First-principles data

compound & space group & method & E_f [eV/atom] \\
\hline
cubic lanthanum yttrium aluminum oxide (LaYAl2O6) & #225 & MACE-MPA-0 (machine-learned potential) & -3.40 \\